Simulation summary

GGA-PBEsol run on Rb₂LiCrBr₆ (space group P3̄m1, No. 164), Ba_Rb, on 1 of 6 sublattice sites finished: net spin moment of the cell = 10 μB, largest spin moment on one atom = 3.109 μB
r2SCAN+rVV10 run on AsS₂ (space group P2₁, No. 4), Ru_S (site 8 of 8), on 1 of 16 sublattice sites (remark: doubtful: the moment doesn't fit the electron count, so bands are partly filled on this k-mesh) finished: net spin moment of the cell = 1.889 μB, largest spin moment on one atom = 0.718 μB